r²SCAN+rVV10 predicts that a neutral Va(Au) center in Ni2AuGa in P4/mmm (32-atom cell, μi = μi(pure element)) has a formation energy E_f of 1.72 eV. HSE06 gives a (100) slab of RuPtNi2 in I-4m2 (film thickness 3.6 Å) a work function φ of 4.93 eV. HSE06 gives a (10-10) slab of UCuGa in P6_3/mmc (film thickness 4.0 Å) a net magnetic moment μ of 1.17 μB per atom. SevenNet-0 (machine-learned potential) gives PdAuIn in R-3m (remark: doubtful: the cell is unstable against strain in DFT) a compression modulus of 81 GPa. PBEsol gives Mg3HfNi4 in P4/mmm a lowest zone-center optical phonon frequency (negative if imaginary) of 71.67 cm-1. HSE06 gives a (100) slab of TiWO3 in C2/m (film thickness 20.8 Å) a DOS near EF (about ±0.2 eV) of 0.234 states/eV per atom. PET-OMAD-S (machine-learned potential) gives a (100) slab of Ga4AlPSb4 in Imm2 (film thickness 8.5 Å) a surface energy of 0.56 J/m2. r²SCAN+D3(BJ) predicts that a neutral Va(H) center (site 1 of 3) in LiYB4H16 in P-42m (supercell of 44 atoms) has a cell spin magnetic moment of 1 Bohr magnetons and a largest local magnetic moment (spin contribution) of 0.313 Bohr magnetons. HSE06 gives CsAlTe2 in I4/mcm a ΔEf of -0.94 eV/atom. r²SCAN+SOC gives a Sr(Ru) center in RuSn2 in I4/mcm (substituted fraction x = 1/8) a DOS near EF (about ±0.4 eV) of 0.481 states/eV per atom. LDA gives a (110) slab of CsHSe in P2_1/m (film thickness 10.8 Å) an E_vac − E_VBM of 4.46 eV. LDA gives a neutral Va(Ge) center (4-fold site) in Sr2Zn4AlGe3 in P-4m2 (30-atom cell, μi = μi(pure element)) (remark: doubtful: it includes the strain energy of another functional's geometry) a formation energy E_f of 1.48 eV.